Q: What does GGA-PBE give for Pt$_{17}$Gd$_2$ (P$\bar{6}$m2)?
A: The magnetic moment is 0.73 Bohr magnetons per atom.